formula & system & method & remark & ⁷¹Ga C_Q [MHz] & EFG asymmetry parameter η \\
\hline
melt-quenched amorphous InGaZnO$_4$ (quench rate 3 K/ps) & Ga atom (bonded to 4 O at 1.84 to 1.93 Å) (the higher in coupling of 2 such), defect-free, quenched sample 4 & r²SCAN & such values missed their lab check; a learned potential made the glass & 13.4 & 0.59 \\